{"compound": "Ni2CuSn", "space_group": "Fm-3m, #225", "system": "r2SCAN structure", "method": "LAK", "remark": "the lattice has imaginary phonons at 295 K in one or more functionals", "ρ₀ × λ, isotropic constant electron mean free path [×10⁻¹⁶ Ω m²]": 7.12}
{"compound": "Mo2Ni6P3", "space_group": "Pmmn, #59", "system": "r2SCAN structure, axes a < c < b", "method": "DFT-HSE06", "(ρ₀λ)_a, constant mean free path [×10⁻¹⁶ Ω m²]": 17.0, "ρλ along the b axis at constant λ [×10⁻¹⁶ Ω m²]": 26.3, "ρλ along the c axis at constant λ [×10⁻¹⁶ Ω m²]": 23.4, "ratio λ/⟨σ⟩ of mean free path to direction-averaged conductivity (constant λ) [×10⁻¹⁶ Ω m²]": 21.5}
{"compound": "BaSb2", "space_group": "P21/m", "system": "r2SCAN structure, axes b < a < c", "method": "DFT-HSE06", "remark": "without dispersion, so weakly bound layers or chains may lie too far apart; its Fermi surface is small, so slight doping could change this greatly; this method found a gap on its coarse mesh, which may be false", "ratio λ/⟨σ⟩ of mean free path to direction-averaged conductivity (constant λ) [×10⁻¹⁶ Ω m²]": 1300}
{"compound": "CaIr2Ge2", "space_group": "I4/mmm, #139", "system": "r2SCAN structure", "method": "LAK", "(ρ₀λ)_a, constant mean free path [×10⁻¹⁶ Ω m²]": 22.9, "ρλ along the c axis at constant λ [×10⁻¹⁶ Ω m²]": 14.3, "ratio λ/⟨σ⟩ of mean free path to direction-averaged conductivity (constant λ) [×10⁻¹⁶ Ω m²]": 19.1}